Calculated properties

Crystal	System	Theory	Remark	Segregation energy from a substitutional site in bulk Al (negative if bound) [eV]
Al (fcc) sigma-7 (321)[-111] symmetric tilt grain boundary with Hg solute	substitutional at the most compressed Al site, one solute per 1.19 nm²	r2SCAN	this method missed its lab check	0.01